Within r2SCAN, LiAg3O4 [P21/c] is found to have a volume of 12.4 Å³/atom.
Sc2B2Bi [P-6m2] was studied in r2SCAN, where its volume equals 15.6 Å³/atom.